Within PBEsol, orthorhombic Cs4Ag2AsBi (Amm2) is found to have a calculated energy band gap of 0.97 eV.